Task: estimate the r2SCAN+D4 result for HP2O2F3 [No. 2].
Answer: formation energy per atom -1.97 eV atom⁻¹

Q: What does r²SCAN give for LiNi2ZnB2 [No. 180]?
A: The formation energy per atom is -0.26 eV atom⁻¹.

Q: What does r²SCAN give for MgFeS2 [No. 123]?
A: The formation energy per atom is -1.01 eV atom⁻¹.

Task: estimate the PBE result for U5Ge3 [No. 193].
Answer: formation energy per atom -0.04 eV atom⁻¹
Measurements on it find a formation enthalpy of -56.2 kcal/mol (298 K).

Q: What does r²SCAN give for TaW3Si8 [No. 123]?
A: The formation energy per atom is -0.32 eV atom⁻¹.

Task: estimate the HSE06 result for Fe2Ge2O7 [No. 12].
Answer: formation energy per atom -1.69 eV atom⁻¹

Q: What does r2SCAN+rVV10 give for KNi2P2 [No. 139]?
A: The formation energy per atom is -0.56 eV atom⁻¹.

Task: estimate the r²SCAN result for LaCuH [No. 123].
Answer: formation energy per atom -0.27 eV atom⁻¹

Q: What does vdW-DF-cx give for Si(BO3)Cl [No. 2]?
A: The formation energy per atom is -2.33 eV atom⁻¹.

Task: estimate the PBE result for D03 FeCo3.
Answer: formation energy per atom 0.03 eV atom⁻¹

Task: estimate the r2SCAN+D4 result for P4O6F6 [No. 146].
Answer: formation energy per atom -2.36 eV atom⁻¹

Task: estimate the r2SCAN+rVV10 result for SrPb2WO6 [No. 146].
Answer: formation energy per atom -2.18 eV atom⁻¹